1. orthorhombic MgZnSe2 (Pmn2_1, #31): strained cells' stresses (r2SCAN) longitudinal modulus, as AMSET was given it 86 GPa
2. rhombohedral Y2AsS (R-3m, #166): GGA-PBEsol resistivity at 300 K of a square wire 8 nm wide 37.4 μΩ cm
3. Ca3Fe2Zr2SiO12 (I41/acd): HSE06, on the structure from r2SCAN electronic permittivity 3.76
4. monoclinic Bi4CdSe7 (P2_1/m, #11): r2SCAN+rVV10 theoretical band gap 1.12 eV
5. monoclinic Pt2Se3 (C2/m, #12): r²SCAN bulk modulus 61 GPa
6. CsK(ClO4)2 (R-3m): r2SCANh theoretical band gap 7.74 eV
7. trigonal Ca2GeO4 (P-3m1, #164): r²SCAN bulk modulus 88 GPa
8. CuSe3Br (Pmna): r2SCAN+rVV10 lattice thermal conductivity in its best direction at 300 K by the Boltzmann equation in r2SCAN 1.38 W/(m K)